First-principles data

compound, space group, case, theory, remark, defect formation enthalpy ΔH_f [eV]
Al2Ga3P4As, Imm2, "neutral Ga vacancy (V_Ga) (next to 2 As and 2 P), 30-site supercell, all Δμ = 0 relative to the elemental phases", MACE-MPA-0+D3(BJ) (machine-learned potential), -, 2.8
ZrHfGe2O8, I-4, "neutral Hf-on-Ge antisite defect (Hf_Ge) (site 1 of 2), 24-site supercell, all Δμ = 0 relative to the elemental phases", DFT-PBEsol, doubtful: it includes the strain energy of another functional's geometry, -5.7
NbO, Pm-3m, "neutral Nb vacancy, 24-atom cell, O-rich", DFT-PBE, doubtful: it includes the strain energy of another functional's geometry, -2.5
HfTi2CN2, P-3m1, "neutral native N interstitial (N_i), 24-site supercell, all Δμ = 0 relative to the elemental phases", DFT-PBE, doubtful: it includes the strain energy of another functional's geometry, 3.2
chromium trioxide, Ama2, "neutral O vacancy (V_O) (site 3 of 3), supercell of 32 atoms, under oxygen-rich conditions", r2SCAN+rVV10, doubtful, 2.2
SnSiGe2, P3m1, "neutral Sn vacancy, 36-atom cell, from the pure elements", DFT-r2SCAN, doubtful: it includes the strain energy of another functional's geometry, 3.0
tetragonal yttrium dicarbide, -, "neutral C vacancy (V_C), supercell of 24 atoms, under carbon-rich conditions", DFT (LDA), doubtful: it includes the strain energy of another functional's geometry, 0.6
Hg2Zn3S5, Cm, "neutral Hg-on-Zn antisite (site 3 of 3), 30-atom cell, from the pure elements", DFT-PBEsol, -, 1.2
Hf2ZrS3Se3, P3m1, "neutral Se-on-Hf antisite (next to 3 S and 3 Se), 36-atom cell, from the pure elements", rev-vdW-DF2, -, 5.1
Sn2MgSSe2, P-3m1, "neutral S vacancy (V_S), 24-site supercell, all Δμ = 0 relative to the elemental phases", SevenNet-0 (machine-learned potential), -, 1.3
germanium nitride, P31c, "neutral N vacancy (V_N) (site 2 of 4), supercell of 28 atoms, under germanium-rich conditions", DFT-PBE, -, 2.5
InGa7Se7S, P3m1, "neutral Se vacancy (site 1 of 7), 48-atom cell, from the pure elements", PET-MAD-S 1.6+D3(BJ) (machine-learned potential), -, 3.4
InN, F-43m, "neutral In vacancy, 32-atom cell, N-rich", PET-OMat-S (machine-learned potential), -, 6.2
ordered Ge0.125Si0.875, Pm, "neutral H interstitial (H_i), supercell of 32 atoms, under germanium-rich conditions", DFT-PBEsol, -, 1.4
wurtzite gallium nitride, P63mc, "neutral Ga vacancy (V_Ga), supercell of 36 atoms, under nitrogen-rich conditions", DFT-PBE, -, 6.0
ZnCd2Se2Te, Cm, "neutral Se vacancy (V_Se) (next to 1 Cd and 3 Zn), 36-site supercell, all Δμ = 0 relative to the elemental phases", r2SCAN+rVV10, doubtful: it includes the strain energy of another functional's geometry, 3.1
WSSe, P-3m1, "neutral S vacancy, 24-atom cell, from the pure elements", DFT-PBEsol, doubtful: it includes the strain energy of another functional's geometry, 3.5
tetragonal silicon disulfide, I-42d, "neutral S-on-Si antisite defect (S_Si), supercell of 24 atoms, under silicon-rich conditions", PET-OMat-S (machine-learned potential), -, 5.2
AlBSb2, R3m, "neutral Al vacancy, 28-atom cell, from the pure elements", DFT-PBEsol, -, 0.4
TaHfSi2, P4/mmm, "neutral Hf-on-Ta antisite defect (Hf_Ta), 32-site supercell, all Δμ = 0 relative to the elemental phases", MACE-MPA-0 (machine-learned potential), -, -1.0
PtIrHf2Si2, Pmc21, "neutral native Si interstitial (Si_i), 24-site supercell, all Δμ = 0 relative to the elemental phases", DFT-r2SCAN, -, 4.3
bismuth monochloride, C2/m, "neutral Bi vacancy (V_Bi) (5-fold site), supercell of 24 atoms, under chlorine-rich conditions", vdW-DF, doubtful: it includes the strain energy of another functional's geometry, -0.3
ordered InP0.5Sb0.5, R3m, "neutral Sb vacancy (V_Sb) (site 1 of 2), 32-site supercell, all Δμ = 0 relative to the elemental phases", DFT-PBEsol, -, 1.6
Sn2GeSiO8, I-4, "neutral Si-on-Sn antisite defect (Si_Sn) (8-fold site), 24-site supercell, all Δμ = 0 relative to the elemental phases", MACE-MPA-0+D3(BJ) (machine-learned potential), -, 0.1
ordered Al0.75In0.25Sb, P-43m, "neutral O interstitial (O_i), 32-site supercell, all Δμ = 0 relative to the elemental phases", MACE-MPA-0 (machine-learned potential), doubtful, -2.0
WMoS4, P-6m2, "neutral W-on-Mo antisite, 24-atom cell, from the pure elements", optB88-vdW, doubtful: it includes the strain energy of another functional's geometry, 0.1
wurtzite MgTe, P63mc, "neutral Te vacancy, 36-atom cell, Mg-rich", SevenNet-0+D3(BJ) (machine-learned potential), -, 1.6
half-Heusler NiYSb, -, "neutral Sb vacancy (V_Sb), 24-site supercell, all Δμ = 0 relative to the elemental phases", PET-OMat-S (machine-learned potential), -, 4.4
Ge3Si6C, Cm, "neutral Si vacancy (V_Si) (site 5 of 6), 30-site supercell, all Δμ = 0 relative to the elemental phases", PET-OMat-S (machine-learned potential), -, 2.4
SiGe, R3m, "neutral Si vacancy (next to 1 Ge and 3 Si), under +2.4% of biaxial strain in the (0001) plane ({111} on the underlying cubic axes), 32-atom cell, Si-rich", DFT-PBEsol, -, 2.9
clausthalite (lead selenide), -, "neutral F interstitial (F_i), supercell of 32 atoms, under lead-rich conditions", DFT-r2SCAN, -, -2.0
GeBiSbS4, R3m, "neutral Sb-on-Ge antisite defect (Sb_Ge), 28-site supercell, all Δμ = 0 relative to the elemental phases", PET-OMAD-S (machine-learned potential), doubtful: it includes the strain energy of another functional's geometry, -0.1